GGA-PBEsol run on ordered Nb₂In₀.₅Ga₀.₅C (P6̄m2, No. 187), neutral Nb self-interstitial, 32-atom cell, from the pure elements finished: defect formation energy = 1.97 eV
WC run on Ga₂SeSTe (Cc, No. 9) finished: formation enthalpy = -0.52 eV atom⁻¹